formula	space group	system	theory	remark	result
HfTiO4	P21	(001) surface, 5.1 Å film	LDA+U	doubtful: it includes the strain energy of another functional's geometry	surface energy 2.90 J/m²
La	-	(0001) film, about 9 Å thick, with Ca for the outermost La	PBE	-	calculated band gap 0.00 eV